First-principles data

Within DFT-r2SCAN, Cl_O in amorphous In-Ga-Zn-O (In:Ga:Zn = 3:2:1) (nearest neighbors of the original O atom: Ga (1.88 Å), Zn (1.98 Å), In (2.36 Å), In (2.58 Å), EF = EC, vs. ½Cl2 and ½O2) (remark: a learned potential made the glass; not checked against measurements; one site in one model; in a larger cell the conduction band may take its electrons; includes a lasting rearrangement of the glass) is found to have a formation energy (charge -1) of 3.03 eV.
CF(ads) on Rh(211) was studied in r2SCAN+rVV10//rev-vdW-DF2 (remark: the same calculation in rev-vdW-DF2 missed its lab check; the slab's lower magnetic state isn't used), where its formation energy (against CH4(g), HF(g) and H2(g)) equals 1.17 eV.
Mo(PF3)4(ads) on Mo(110) was studied in RPBE//rev-vdW-DF2 (remark: the same calculation in rev-vdW-DF2 missed its lab check), where its formation energy (against Mo(s), HF(g), PH3(g) and H2(g)) equals -5.53 eV.
the cyclo-CH2CH2CH2CH2CH2CH2CH2CH adsorption structure on Ir(111) was studied in rev-vdW-DF2 (remark: this method missed its lab check), where its formation energy (against CH4(g) and H2(g)) equals 5.10 eV.
Mo(CO)2 adsorbed on Mo/Si-terminated tetragonal MoSi2(110) was studied in RPBE//rev-vdW-DF2 (remark: the same calculation in rev-vdW-DF2 missed its lab check), where its formation energy (against Mo(s), CH4(g), H2O(g) and H2(g)) equals 3.76 eV.
Ru(CH2CHCHCH2)(ads) on Ru(10-15) was studied in r2SCAN+rVV10//rev-vdW-DF2 (remark: the same calculation in rev-vdW-DF2 missed its lab check), where its formation energy (against Ru(s), CH4(g) and H2(g)) equals 2.33 eV.
Within HISS, interstitial oxygen in amorphous InGaZnO4 (site with a peroxide configuration at q = 0, one O bonded to two Ga (1.95, 2.16 Å), the other to Zn (1.99 Å) and Ga (2.03 Å), EF at the CBM, referenced to ½O2) (remark: a learned potential made the glass; not checked against measurements, and a related check on crystals missed; one site in one model) is found to have a formation energy (charge 0) of 0.36 eV.
Within rev-vdW-DF2, cyclo[CH(SiCl)CHCHCHCH] adsorbed on Si-terminated C49-TiSi2(021) (axes a < c < b) (remark: this method missed its lab check) is found to have a formation energy (against HCl(g), SiH4(g), CH4(g) and H2(g)) of 3.78 eV.
Within r2SCAN+rVV10//rev-vdW-DF2, adsorbed CH2CHC on Si-terminated NiSi2(111) (remark: the same calculation in rev-vdW-DF2 missed its lab check) is found to have a formation energy (against CH4(g) and H2(g)) of 3.98 eV.